Calculated properties

[r²SCAN+rVV10] Pm-3m PbTiO3(100) on F-43m AlAs(100): work of separation = 1.80 J/m², shortest distance across = 1.82 Å, interface dipole = -1.56 eV
[r²SCAN+rVV10] Ag(111)–ZnTiO3(0001) interface (remark: this method failed a lab check: a work of adhesion's change between two substrates): work of separation = 0.950 J/m², work of adhesion (at most twice the metal's surface energy) = 0.952 J/m², contact angle = 103 degrees